Calculated properties

[r²SCAN+rVV10] TiC (100) on top of MoP₂ (010): ideal work of separation (W_sep) = 1.67 J/m2, smallest cross-interface atomic separation = 1.77 Å, contact potential = -0.35 eV
[r²SCAN+rVV10] SiO₂ (100) (P4₃2₁2) on top of Na₂Te (111): ideal work of separation (W_sep) = 1.25 J/m2, smallest cross-interface atomic separation = 2.20 Å, interface dipole (ID) = 2.80 eV
[r²SCAN+rVV10] NdSb (100) on top of YGe₃ (010): smallest cross-interface atomic separation = 2.78 Å, contact potential = -1.04 eV
[r²SCAN+rVV10] Ba₂Nb₅O₉ (001) on top of CaZn₂P₂ (0001) (remark: this method failed a lab check: work of separation): ideal work of separation (W_sep) = 0.82 J/m2
[r²SCAN+rVV10] La₂Zr₂O₇ (110) on top of Ti (0001) (remark: an idealized interface; this method failed its lab check): inverse interfacial capacitance density in the static limit = -0.8 m²/F, ΔEOT (relaxed ions) = -0.3 Å
[r²SCAN+rVV10 with HSE06 band edges] Fe (110) in contact with SnO (001): n-SBH = -0.22 eV
[r²SCAN+rVV10 with HSE06 band edges] BaMgF₄ (010) deposited on SiGe (110): hole barrier from BaMgF₄ into SiGe = -7.91 eV, electron barrier from SiGe into BaMgF₄ = 0.55 eV
[r²SCAN+rVV10] Ca₃Cu₂O₄Br₂ bilayer: work of adhesion (W_ad) = 0.292 J/m2, shear stiffness K_s = 24.4 GPa/nm, interlayer gap between outermost atomic planes = 2.720 Å
[r²SCAN+rVV10] GeSe (100) on top of CsH (111): ideal work of separation (W_sep) = 0.21 J/m2, smallest cross-interface atomic separation = 3.89 Å, interface dipole (ID) = 1.69 eV
[r²SCAN+rVV10] BaSe₃ (100) on top of Cs₂PtC₂ (112̄0): ideal work of separation (W_sep) = 0.49 J/m2, smallest cross-interface atomic separation = 3.42 Å, interface dipole (ID) = 2.04 eV
[r²SCAN+rVV10 with HSE06 band edges] Pmmn CuTe(001) on 4H SiC(10-10) (remark: this method failed a lab check: a barrier's change between two metals on one substrate): n-SBH = 1.45 eV, p-SBH = 1.70 eV
[r²SCAN+rVV10] K (110) in contact with Na₂O (110) (remark: this method failed a lab check: a work of adhesion's change between two substrates): separation work = 0.47 J/m2, work of adhesion (lesser of the work of separation and twice the metal surface energy) = 0.26 J/m2, equilibrium contact angle = 0 °
[r²SCAN+rVV10 with HSE06 band edges] monolayer WS₂ in contact with Hf (0001) (remark: this method failed a lab check: a barrier's change between two contacts, against spectra): n-SBH = 0.838 eV, p-SBH = 1.229 eV
[r2SCAN meta-GGA] PtCoO2 on Si(001): interfacial energy per unit area (γ_int) = -5.20 J/m2
[r²SCAN+rVV10] Sb (0001) in contact with W₂B (101): separation work = 2.45 J/m2, work of adhesion (lesser of the work of separation and twice the metal surface energy) = 0.60 J/m2, equilibrium contact angle = 0 °, equilibrium interface separation d_eq = 1.72 Å
[r²SCAN+rVV10] TaAs₂ (201̄) on top of hexagonal CuAlO₂ (101̄0): smallest cross-interface atomic separation = 2.05 Å, interface dipole (ID) = 1.08 eV
[r²SCAN+rVV10] vertical TiNBr/ZnPS₃ heterostructure of monolayers: binding energy per unit area = 12.01 meV/Å^2, interface spacing = 3.525 Å, interfacial dipole shift = -0.013 eV
[r²SCAN+rVV10] Gd₂BiO₂ (103) on top of CaGa₄O₇ (100): smallest cross-interface atomic separation = 1.90 Å, interface dipole (ID) = -0.98 eV
[r²SCAN+rVV10] AuSn (101̄1) on top of Sr₂SnS₄ (100) (remark: this method failed a lab check: work of separation): ideal work of separation (W_sep) = 0.55 J/m2
[r²SCAN+rVV10] monolayer Bi₂Te₃ in contact with IrO₂ (110) (remark: the sheet didn't stay whole): work of separation without relaxation = 1.379 J/m2, interfacial separation d_int = 1.738 Å, work function Φ of the contact = 6.006 eV, sheet-induced vacuum level shift = -1.143 eV
[r²SCAN+rVV10] Pr₂O₂S (011̄1) on top of Cu₂ZnSiS₄ (110): ideal work of separation (W_sep) = 0.67 J/m2, smallest cross-interface atomic separation = 1.95 Å, interface dipole (ID) = -1.15 eV
[r²SCAN+rVV10] TiTe₂ (0001) on top of MgBe₂N₂ (0001) (remark: this method failed a lab check: work of separation): ideal work of separation (W_sep) = 0.37 J/m2
[r²SCAN+rVV10 with HSE06 band edges] PdCoO₂ (011̄5)/Ag₂BaSnSe₄ (010) (remark: this method failed a lab check: a barrier's change between two metals on one substrate): n-SBH = 0.85 eV, p-SBH = 0.02 eV
[a dielectric-dependent hybrid + SOC] LaAl0.75Sc0.25O3/PbTiO3 on PbTiO3(001): hole barrier from LaAl₀.₇₅Sc₀.₂₅O₃ into PbTiO₃ = -1.080 eV, calculated band gap of LaAl₀.₇₅Sc₀.₂₅O₃ = 6.045 eV, calculated band gap of PbTiO₃ = 2.467 eV